Simulation summary

compound & system & theory & remark & result \\
\hline
the aqueous cleavage of the Si-Si bond of Si(SiH3)(OH)2-SiH3 (a cluster model of silicon) by water (helped by NH3) & 3 further explicit waters, etchant at 1 mol/L, associative path & PBE0-D3(BJ)/SMD//B3LYP-D4 & this method missed its lab check; in ωB97M-V/SMD it lies below a neighboring minimum, so is no barrier from that side & free energy of the second transition state (Si–Si bond breaking with hydrogen transfer) with respect to the isolated reactants at 25 °C 40.1 kJ/mol \\
the aqueous oxidation of the Ge-Si bond of Ge(OSiH3)2(SiH3)-SiH3 (a cluster model of SiGe under its native oxide) by HO2⁻ & 3 further explicit waters, etchant at 1 mol/L, multistep oxidation & LC-ωPBE-D3(BJ)/SMD//B3LYP-D4 & this method missed its lab check; no saddle was found, so a constrained structure stands in for it & ΔG‡(TS2) with respect to the separated reactants for Ge–Si bond scission at 25 °C 19.2 kJ/mol \\
Si–Si scission by aqueous NH4⁺/HF2⁻ in Si(SiH3)F2-SiH3 (Si cluster model) & extra explicit H2O: 3, etchant: 1 mol/L, preassociated, mechanism: associative & r2SCAN-D4/SMD//B3LYP-D4 & this method missed its lab check; no saddle was found, so a constrained structure stands in for it & Gibbs energy change from the separated reactants to transition state 2 (Si–Si bond scission) at 25 °C 63.3 kJ/mol; G_rel of TS3 (Si–F formation + H transfer, 25 °C, zero at isolated reactants) 58.7 kJ/mol \\
Si-O bond-breaking reaction of water with the borosilicate glass model SiF3-OB(OH)2 in aqueous solution & neat H₂O, associative path, 3 added explicit H₂O & r2SCAN-D4/SMD//B3LYP-D4 & this method missed its lab check; in ωB97M-V/SMD it lies below a neighboring minimum, so is no barrier from that side & ΔG(separated reactants → TS2) at 25 °C (H transfer) -4.6 kJ/mol; ΔG_TS4 relative to the sum of the isolated reactants (Si-O scission, T = 25 °C) 12.4 kJ/mol \\
the aqueous cleavage of the Si-N bond of Si(CH3)(OH)2-NHSiH3 (a cluster model of SiCN) by HF2⁻ & 3 further explicit waters, etchant at 1 mol/L, associative path & LC-ωPBE-D3(BJ)/SMD//B3LYP-D4 & this method missed its lab check; in ωB97M-V/SMD it lies below a neighboring minimum, so is no barrier from that side & ΔG‡(TS2) with respect to the separated reactants for Si–N bond scission at 25 °C 19.6 kJ/mol \\
water attack on SiH(OSiH3)2–OSiH3 (molecular model of hydridosilsesquioxane) in the aqueous phase with cleavage of the Si–O bond & neat H₂O, associative path, 3 added explicit H₂O & r2SCAN-D4/SMD//B3LYP-D4 & this method missed its lab check; in ωB97M-V/SMD it lies below a neighboring minimum, so is no barrier from that side & ΔG(separated reactants → TS2) at 25 °C (H transfer) 65.4 kJ/mol; relative Gibbs energy of TS3 (Si-O scission and H transfer, 25 °C, separated reactants = 0) 67.4 kJ/mol \\
reaction of Si(NH2)2(OH)-NHSiH3 (SiN cluster model) with liquid water to break the Si-N bond & neat H₂O, associative path, 3 added explicit H₂O & ωB97M-V/SMD//B3LYP-D4 & this method missed its lab check; in ωB97M-V/SMD it lies below a neighboring minimum, so is no barrier from that side & G_rel of the 2nd TS (2 H transfers, T = 25 °C, zero at isolated reactants) 55.3 kJ/mol; Gibbs free energy of the fourth transition state (H transfer) relative to the separated reactants at 25 °C 26.3 kJ/mol \\
aqueous cleavage of the Si-Si bond of SiH3-SiH3 (a cluster model of silicon) by HO2⁻ (keeping its O-O bond) & extra explicit waters: 3, etchant: 1 M, mechanism: associative & r2SCAN-D4/SMD//B3LYP-D4 & this method missed its lab check; no saddle was found, so a constrained structure stands in for it & Gibbs energy change from the separated reactants to transition state 2 (Si–Si bond scission) at 25 °C 59.9 kJ/mol \\
hydrolytic cleavage of the aluminum–arsenic bond of the AlAs model compound AlCl2(H2O)-AsH2 by H3O⁺ in aqueous acid & 3 extra explicit H2O, [etchant] = 1 M, hydrolysis pathway & r2SCAN-D4/SMD//B3LYP-D4 & this method missed its lab check; in ωB97M-V/SMD it lies below a neighboring minimum, so is no barrier from that side; includes the metal's uptake of water; the metal may hold too few waters & ΔG‡(TS2) with respect to the separated reactants for Al–As bond scission at 25 °C -60.2 kJ/mol \\
Si–O bond-breaking reaction of the SiO2 model cluster Si(OSiH3)3-OH with HF and HCl in water & extra explicit H2O: 3, etchant: 1 mol/L, preassociated, mechanism: associative & PBE0-D3(BJ)/SMD//B3LYP-D4 & this method missed its lab check; in ωB97M-V/SMD it lies below a neighboring minimum, so is no barrier from that side & ΔG(separated reactants → TS2) at 25 °C (H transfer) 48.1 kJ/mol; free energy of the third activated complex (H transfer) relative to the sum of the individual reactant free energies at 25 °C 44.3 kJ/mol; Gibbs free energy of the fourth transition state (H transfer) relative to the separated reactants at 25 °C 45.1 kJ/mol \\
aqueous cleavage of the Si-Sb bond of SiH2(OH)-SbH2 (a cluster model of antimony-doped silicon) by OH⁻ & extra explicit waters: 3, etchant: 1 M, mechanism: associative & DLPNO-CCSD(T)/CBS//B3LYP-D4 plus ωB97M-V/SMD solvation & this method missed its lab check; in ωB97M-V/SMD it lies below a neighboring minimum, so is no barrier from that side & ΔG‡(TS2) with respect to the separated reactants for Si–Sb bond scission at 25 °C -5.8 kJ/mol \\
Si–N bond cleavage by HF at Si(NH2)2-NH in the Si(NH2)2NH(SiH2NH)3 ring (silicon nitride cluster model) in aqueous solution & extra explicit waters: 3, etchant: 1 M, mechanism: associative & PBE0-D3(BJ)/SMD//B3LYP-D4 & this method missed its lab check; in ωB97M-V/SMD it lies below a neighboring minimum, so is no barrier from that side & G_rel of the 2nd TS (2 H transfers, T = 25 °C, zero at isolated reactants) 5.9 kJ/mol; ΔG_TS4 relative to the sum of the isolated reactants (Si-N scission, T = 25 °C) 3.7 kJ/mol \\
rupture of the Si–N linkage of the Si(OH)2-NH moiety in a ring-shaped silicon nitride model cluster, Si(OH)2NH(SiH2NH)3, by the OH⁻ ion in water & extra explicit waters: 3, etchant: 1 M, mechanism: associative & ωB97M-V/SMD//B3LYP-D4 & this method missed its lab check; in ωB97M-V/SMD it lies below a neighboring minimum, so is no barrier from that side & ΔG(separated reactants → TS2) at 25 °C (H transfer) 51.6 kJ/mol; G(TS3) − G(separated reactants) at 25 °C for Si–N bond breaking with 2 H transfers 55.1 kJ/mol \\
the aqueous cleavage of the Si-N bond of Si(OH)-NH at a corner of the cage Si4(NH)6, whose other corners bear H (a cluster model of silicon nitride) by acid hydrolysis with H3O⁺ & 3 further explicit waters, etchant at 1 mol/L, associative path & r2SCAN-D4/SMD//B3LYP-D4 & this method missed its lab check; in ωB97M-V/SMD it lies below a neighboring minimum, so is no barrier from that side & relative Gibbs energy of TS2 (Si-N cleavage and H transfer, 25 °C, separated reactants = 0) -18.0 kJ/mol \\
cleavage of the Si–N bond by aqueous HF2⁻ in the Si(CH3)3-NHSiH3 cluster model of SiCN & extra explicit waters: 3, etchant: 1 M, mechanism: associative & PBE0-D3(BJ)/SMD//B3LYP-D4 & this method missed its lab check; in ωB97M-V/SMD it lies below a neighboring minimum, so is no barrier from that side & ΔG‡(TS2) with respect to the separated reactants for Si–N bond scission at 25 °C 56.4 kJ/mol \\
Si-O hydrolysis step in acidic wet etching of low-k OSG (modeled by the Si(OSiH3)(CH3)2-OSiH3 cluster) with aqueous H3O⁺ & extra explicit waters: 3, etchant: 1 M, mechanism: associative & r2SCAN-D4/SMD//B3LYP-D4 & this method missed its lab check; in ωB97M-V/SMD it lies below a neighboring minimum, so is no barrier from that side; probably too high, as the hydronium must stay beside the bond & ΔG‡(TS2) with respect to the separated reactants for Si–O bond scission at 25 °C 85.9 kJ/mol \\
the aqueous cleavage of the Si-N bond of Si(NHSiH3)2F-NHSiH3 (a cluster model of silicon nitride) by water (helped by NH4⁺) & 3 further explicit waters, etchant at 1 mol/L, associative path & ωB97M-V/SMD//B3LYP-D4 & this method missed its lab check; in ωB97M-V/SMD it lies below a neighboring minimum, so is no barrier from that side & ΔG(separated reactants → TS2) at 25 °C (H transfer) 68.5 kJ/mol; ΔG(TS3, 2 H transfers) vs. separated reactants at 25 °C 64.0 kJ/mol \\
aqueous Ge–Si cleavage reaction between OH⁻ and Ge(OSiH3)(SiH3)2-SiH3 (a molecular model of SiGe with a native oxide overlayer) & extra explicit waters: 3, etchant: 1 M, mechanism: associative & ωB97M-V/SMD//B3LYP-D4 & this method missed its lab check; no saddle was found, so a constrained structure stands in for it & ΔG‡(TS2) with respect to the separated reactants for Ge–Si bond scission at 25 °C 94.1 kJ/mol \\
the aqueous cleavage of the Si-F bond of Si(OH)3-F by water (helped by H3PO4) & 3 further explicit waters, etchant at 1 mol/L, associative path & PBE0-D3(BJ)/SMD//B3LYP-D4 & this method missed its lab check; in ωB97M-V/SMD it lies below a neighboring minimum, so is no barrier from that side & ΔG(separated reactants → TS2) at 25 °C (H transfer) 47.7 kJ/mol \\
aqueous cleavage of the Si-N bond of SiF3-NHSiH3 (a cluster model of silicon nitride) by acetic acid & extra explicit waters: 3, etchant: 1 M, mechanism: associative & PBE0-D3(BJ)/SMD//B3LYP-D4 & this method missed its lab check; in ωB97M-V/SMD it lies below a neighboring minimum, so is no barrier from that side & ΔG(separated reactants → TS2) at 25 °C (H transfer) 11.3 kJ/mol; free energy of the third activated complex (H transfer) relative to the sum of the individual reactant free energies at 25 °C 12.2 kJ/mol \\
Si–N bond scission by water in the aqueous phase for silicon oxynitride modeled as the Si(OSiH3)2(OH)-NHSiH3 cluster & neat H₂O, associative path, 3 added explicit H₂O & LC-ωPBE-D3(BJ)/SMD//B3LYP-D4 & this method missed its lab check; in ωB97M-V/SMD it lies below a neighboring minimum, so is no barrier from that side & ΔG(separated reactants → TS2) at 25 °C (H transfer) 75.5 kJ/mol; free energy of the third activated complex (H transfer) relative to the sum of the individual reactant free energies at 25 °C 75.6 kJ/mol; ΔG_TS4 relative to the sum of the isolated reactants (Si-N scission, T = 25 °C) 27.9 kJ/mol \\
the aqueous cleavage of the Si-Si bond of SiH-Si at a corner of a ten-atom cage cut from silicon and capped with H, as on a (111) face (a cluster model of silicon) by F⁻ & 3 further explicit waters, etchant at 1 mol/L, associative path & ωB97M-V/SMD//B3LYP-D4 & this method missed its lab check; no saddle was found, so a constrained structure stands in for it & Gibbs energy change from the separated reactants to transition state 2 (Si–Si bond scission) at 25 °C 100.7 kJ/mol; G_rel of the 3rd TS (Si-O bond-forming step, T = 25 °C, zero at separated reactants) 100.7 kJ/mol \\
hydrolytic cleavage of the silicon–oxygen bond of the SiO2 model compound SiF3-OSiF3 by H2O in an aqueous medium & neat H₂O, associative path, 3 added explicit H₂O & LC-ωPBE-D3(BJ)/SMD//B3LYP-D4 & this method missed its lab check; in ωB97M-V/SMD it lies below a neighboring minimum, so is no barrier from that side & ΔG(separated reactants → TS2) at 25 °C (H transfer) -13.4 kJ/mol \\
aqueous-phase reaction of HF with Si(SiH3)2F-SiH3 (Si cluster model) that breaks the Si-Si bond & extra explicit waters: 3, etchant: 1 M, mechanism: associative & DLPNO-CCSD(T)/CBS//B3LYP-D4 plus ωB97M-V/SMD solvation & this method missed its lab check; the vibrations don't confirm a saddle & free energy of the second transition state (Si–Si bond breaking with hydrogen transfer) with respect to the isolated reactants at 25 °C 105.0 kJ/mol \\
HF pathway for Si–N cleavage of the SiO_xN_y model cluster Si(OSiH3)2(OH)-NHSiH3 in water & extra explicit waters: 3, etchant: 1 M, mechanism: associative & r2SCAN-D4/SMD//B3LYP-D4 & this method missed its lab check; in ωB97M-V/SMD it lies below a neighboring minimum, so is no barrier from that side & ΔG(separated reactants → TS2) at 25 °C (H transfer) 32.6 kJ/mol \\
Si–N bond cleavage in Si(NH2)2F-NH2 (silicon nitride cluster model) via acid hydrolysis with aqueous H3O⁺ & extra explicit waters: 3, etchant: 1 M, mechanism: associative & PBE0-D3(BJ)/SMD//B3LYP-D4 & this method missed its lab check; in ωB97M-V/SMD it lies below a neighboring minimum, so is no barrier from that side & ΔG(separated reactants → TS2) at 25 °C (H transfer) -21.3 kJ/mol; ΔG(TS3, 2 H transfers) vs. separated reactants at 25 °C -30.3 kJ/mol \\
the aqueous cleavage of the B-O bond of [B(OH)F2-OSiH3]⁻ (a cluster model of borosilicate glass) by HF & 3 further explicit waters, etchant at 1 mol/L, dissociative path & ωB97M-V/C-PCM//B3LYP-D4 & this method missed its lab check; no saddle was found, so a constrained structure stands in for it & ΔG‡(TS2) with respect to the separated reactants for B–F bond formation at 25 °C 73.7 kJ/mol \\
the aqueous cleavage of the Si-O bond of SiF3-OSi(OH)3 (a cluster model of SiO2) by water (helped by F⁻) & 3 further explicit waters, etchant at 1 mol/L, associative path & r2SCAN-D4/SMD//B3LYP-D4 & this method missed its lab check; the vibrations don't confirm a saddle & relative Gibbs energy of TS2 (Si-O cleavage and H transfer, 25 °C, separated reactants = 0) 9.1 kJ/mol \\
the aqueous cleavage of the B-O bond of B(OH)2-OSi(OH)3 (a cluster model of borosilicate glass) by water (helped by H2SO4) & 3 further explicit waters, etchant at 1 mol/L, its parts already together, associative path & LC-ωPBE-D3(BJ)/SMD//B3LYP-D4 & this method missed its lab check; in ωB97M-V/SMD it lies below a neighboring minimum, so is no barrier from that side & G_rel of the 2nd TS (2 H transfers, T = 25 °C, zero at isolated reactants) 40.7 kJ/mol \\
aqueous cleavage of the Si-As bond of Si(OH)3-AsH2 (a cluster model of arsenic-doped silicon) by HF2⁻ & extra explicit waters: 3, etchant: 1 M, mechanism: associative & ωB97M-V/SMD//B3LYP-D4 & this method missed its lab check; in ωB97M-V/SMD it lies below a neighboring minimum, so is no barrier from that side & ΔG‡(TS2) with respect to the separated reactants for Si–As bond scission at 25 °C 32.5 kJ/mol; free energy of the third activated complex (H transfer) relative to the sum of the individual reactant free energies at 25 °C 13.4 kJ/mol \\
aqueous Si–N bond cleavage by HF at a SiF-NH corner site of the Si4(NH)6 cage model of silicon nitride (other corners H-terminated) & extra explicit waters: 3, etchant: 1 M, mechanism: associative & LC-ωPBE-D3(BJ)/SMD//B3LYP-D4 & this method missed its lab check; in ωB97M-V/SMD it lies below a neighboring minimum, so is no barrier from that side & ΔG‡(TS2) with respect to the separated reactants for Si–N bond scission at 25 °C -51.7 kJ/mol \\
the aqueous cleavage of the Ge-O bond of GeH2(SiH3)-OH (a cluster model of SiGe) by HF & 3 further explicit waters, etchant at 1 mol/L, associative path & r2SCAN-D4/SMD//B3LYP-D4 & this method missed its lab check; no saddle was found, so a constrained structure stands in for it & ΔG‡(TS2) with respect to the separated reactants for Ge–O bond scission at 25 °C 18.4 kJ/mol \\